Simulation summary

Compound  Space group  Case  Method  Density of states within about 0.2 eV of the Fermi energy [states/eV per atom]
tetragonal HfAlC2 (110)  P4/mmm  11.3 Å thick film  r2SCAN  0.571
Pd2Sn3  P63/mmc  (0001) surface, 6.5 Å film  r2SCAN  0.497
tetragonal CaMgLa2 (110)  P4mm  13.0 Å thick film  PBEsol  1.288
MoPt2  -  (001) surface slab, ~12 Å thick, outermost Pt replaced by Pd  WC  0.939